Simulation summary

binary-encounter-Bethe (BEB) theory on Hartree-Fock orbitals with an ωB97M-V threshold predicts that gaseous TaF5(thf) (name: pentafluoro(tetrahydrofuran)tantalum) (remark: not checked against measurements; Hartree-Fock's electronic state may differ from DFT's) has a maximum total electron ionization cross section σ_max of 17.6 Å² and an electron energy at the peak of the ionisation cross section of 104 eV. r2SCAN with spin–orbit coupling predicts that Pd₁₃Tl₉ (space group P3̄m1, No. 164) (crystal structure from r2SCAN) has a specific Sharvin conductance, (0001) plane of 0.269 ×10¹⁵ S/m², a specific Sharvin conductance, (101̄0) plane of 0.273 ×10¹⁵ S/m², a specific Sharvin conductance, (112̄0) plane of 0.269 ×10¹⁵ S/m² and a specific Sharvin conductance, (101̄1) plane of 0.277 ×10¹⁵ S/m². harmonic transition-state theory on r2SCAN+rVV10//rev-vdW-DF2 predicts that the reaction CH4* → CH3* + H* on Al-terminated Al3Ta(110) (remark: the same calculation in rev-vdW-DF2 missed its lab check on barriers) has a log10 of the forward rate constant in s⁻¹ at 200 °C of -6.1, a log10 of the forward rate constant in s⁻¹ at 300 °C of -3.2, a log10 of the forward rate constant in s⁻¹ at 400 °C of -1.1, a log10 k_b (s⁻¹ per site, unit coverages) at 300 °C of 2.9 and a log10 of the reaction probability per gas-surface collision at 300 °C of -14.6. LAK on r2SCAN geometries gives an In atom (neighbours O at 2.13, 2.13, 2.21, 2.21, 2.27 and 2.32 Å; nearest metal Ga at 3.04 Å; 3.41 Å from the defect) at an O vacancy (charge +1; the missing O was bonded to 1 In, 1 Ga and 1 Zn; nearest metals Ga at 1.9 Å, Zn at 2.0 Å, In at 2.6 Å, In at 3.1 Å and Ga at 3.4 Å) in amorphous indium gallium zinc oxide with an atomic ratio of In:Ga:Zn = 1:2:1 (remark: not checked against measurements; a learned potential made the glass; the isotropic part lacks core polarization; this form is never the stable one in HSE06) a ¹¹⁵In hyperfine tensor average (A_xx + A_yy + A_zz)/3 of 54.0 MHz, a weakest principal hyperfine coupling to the indium-115 nucleus of 53.8 MHz, an A_mid(¹¹⁵In) (hyperfine principal value of intermediate magnitude) of 54.1 MHz and a largest-magnitude principal value of the ¹¹⁵In hyperfine tensor of 54.2 MHz. transition-state theory on r2SCAN+rVV10 gives the reaction RuO4 → RuO3* + O* at a full inhibitor layer of benzotriazole (bound by benzotriazole → C6H4N3* + ½ H2; 5.0 per nm²), less one molecule per cell, on bare TiN(100) slab (at a gas pressure of 10 Pa, in a 1.78 nm² simulation cell) (remark: not checked against measurements; from a constrained structure, not a true saddle; the adsorbed precursor is ionized, so this holds only at about one per cell; the rate leaves out the wait in a deeper state, so may be far too fast; the top may be a constrained point on the way into the layer; with estimated vibrations) a log10(r_net / s⁻¹) per site at 150 °C, competing reactions neglected of -2.6, a log10(r_net / s⁻¹) per site at 250 °C, competing reactions neglected of -2.0 and a log10(r_net / s⁻¹) per site at 350 °C, competing reactions neglected of -1.6. transition-state theory on HSE06-D3(BJ)//r2SCAN+rVV10 predicts that the reaction O-H* + HfCp(NMe2)3 → O-Hf(C5H5)(NMe2)2* + HNMe2 (HfCp(NMe2)3 = (cyclopentadienyl)tris(dimethylamido)hafnium) at a full inhibitor layer of pivalic acid (bound by tBuCOOH + OH* → C5H9O2* + H2O; 3.3 per nm²) on amorphous HfO2 with 6.7 OH per nm² (1.19 nm² cell, gas at 10 Pa) (remark: not checked against measurements; a surface atom is drawn up, over an unknown barrier; an unconfirmed saddle; one patch of a glass that a learned potential made; with estimated vibrations) has an Arrhenius parameter E_a for the rate constant from the adsorbed state at 250 °C of 2.66 eV, a common logarithm of the forward reaction rate coefficient (per second, from the adsorbed state) at 250 °C of -17.6, a log10 k_r (reverse reaction, k_r in s⁻¹) at 250 °C of 7.5 and a log10 γ (γ = reaction probability per collision) at 250 °C of -31.1. r2SCAN + transition-state theory with r2SCAN vibrations predicts that RuAl (space group Pm-3m) (0.2 at.% excess Ru) (remark: this method missed its lab check on diffusion in compounds; uses lower magnetic states in which it wasn't relaxed; a lower path may exist) has a local Arrhenius slope at 300 °C, as an activation energy, of the net-transport (not tracer) diffusivity of Al of 4.71 eV, a lg D of Al at 100 °C, mass-transport diffusivity rather than tracer diffusivity, D in cm² s⁻¹ of -64.9, a lg D of Al at 300 °C, mass-transport diffusivity rather than tracer diffusivity, D in cm² s⁻¹ of -43.0, a lg D of Al at 400 °C, mass-transport diffusivity rather than tracer diffusivity, D in cm² s⁻¹ of -36.8, a frequency factor D_0 for net Al transport (not the tracer value) of 0.02 cm²/s and an activation volume for net-transport (non-tracer) diffusion of Al of 0.82 atomic volumes. B2GP-PLYP-D3(BJ)//ωB97X-D3(BJ) gives gaseous BMe2(OAc) (name: (acetato)dimethylborane) (remark: not checked against measurements) an IP_vert of 10.67 eV and an adiabatic ionisation energy of 9.47 eV.